DFT results

r2SCAN+rVV10 predicts that the etch step (*O)SiF3 + CF4(g) → *OCF3 + SiF4(g) (CF4 breaking the last Si-O back bond; once the site has reacted with 1 HF) on fluorine-terminated (0001) surface of α-quartz SiO2 (9.7 F atoms per nm²) (1.44 nm² surface cell) has a length of the new O-C bond in the product of 1.33 Å.